{"formula": "thermal ALD of NiSi on Ni/Si-terminated NiSi(111) from Ni(iPr-amd)2, then SiH3CH3", "case": "doses: 10 Pa for 2 s then 100 Pa for 10 s, with 5 s purges, iPr-amd: N,N'-diisopropylacetamidinate", "xc": "a mean-field microkinetic model on RPBE//rev-vdW-DF2 (worse than guessing on published processes)", "remark": "this model missed its lab check; growth from the precursor alone may be false; the precursor already loosens a ligand as it lands; the model has no sink for the precursor's carbon, so any that stays limits growth; no growth of NiSi; that may be false, as this functional puts deposition too far uphill; not yet steady", "net per-cycle Ni growth at 300 °C [atoms/nm²]": 0.013, "net per-cycle Si growth at 300 °C [atoms/nm²]": 0.015, "net per-cycle Ni growth at 400 °C [atoms/nm²]": 0.00, "net per-cycle Si growth at 400 °C [atoms/nm²]": 0.052}